Calculated properties

At the r2SCAN level, Al1 Ga2 N2 P1 (space group Imm2, orthorhombic) shows a V/N of 14 Å³/atom.